First-principles data

formula	symmetry	case	theory	remark	result	lab value
cubic KSrNbBiO6	F-43m	-	AM05	-	DOS near EF (about ±0.2 eV) 0.178 states/eV per atom	-
trigonal Hf8Al4CN3	P-3m1	+4.5% biaxial strain parallel to (0001), zero out-of-plane strain	SevenNet-l3i5 (machine-learned potential)	-	strain energy 63.09 meV/atom; mean in-plane normal stress in the tension-positive convention 12.60 GPa	-
orthorhombic CdMgSSe	Pmm2	-	PBEsol	without LO-TO splitting	highest phonon wavenumber at q = 0 (without LO–TO splitting) 332 cm-1	-
monoclinic ordered InBr0.5I0.5	Cm	-	LAK	doubtful: it includes the strain energy of another functional's geometry	ΔEf -0.8 eV per atom	-
cubic Mn4N	Pm-3m	-	PBEsol	-	lattice constant a 3.685 Å; D_calc 7.756 g/cm^3; average nearest-neighbor distance 1.995 Å	a = 3.872 Å (ε, cubic perovskite type, 293 K, X-ray diffraction), density = 6.76 g/cm³ (X-ray)
tetragonal Lu2ScAlO6	P4/mmm	-	PBE	doubtful	reciprocal of the direction-averaged inverse hole effective mass 0.688 m₀	-
rhombohedral Cd6GaBi	R-3m	-	PET-OMat-S (machine-learned potential)	-	ΔEf 0.1 eV per atom	-
tetragonal Hf2Sn2PI	P4mm	-	PBEsol	doubtful	DOS near EF (about ±0.2 eV) 0.242 states/eV per atom	-
GaAlP2	R3m	+2% biaxial strain in the (11-20) plane	PBE	-	lattice constant a 3.942 Å; c-axis lattice parameter 77.78 Å; D_calc 3.066 g/cm^3; average nearest-neighbor distance 2.396 Å; shortest P nearest-neighbour distance 2.393 Å; longest P bond length in the first coordination shell 2.427 Å	-
TaNbS5	P2/m	-	rSCAN	-	DOS near EF (about ±0.4 eV) 0.475 states/eV per atom	-
orthorhombic ordered Mg0.5Zn0.5Br2	Cmmm	-	SevenNet-l3i5 (machine-learned potential)	doubtful: the cell is unstable against strain in DFT	B0 22 GPa	-
monoclinic Sc5YN6	C2/m	-	PET-MAD-S 1.6+D3(BJ) (machine-learned potential)	-	Voigt–Reuss–Hill shear modulus 160.6 GPa; VRH Young's modulus 375.7 GPa; ν (Hill average) 0.170; speed of sound (longitudinal, polycrystalline) 9.257 km s⁻¹; polycrystalline shear wave velocity 5.840 km s⁻¹; Debye temperature derived from elastic moduli 843.2 K	-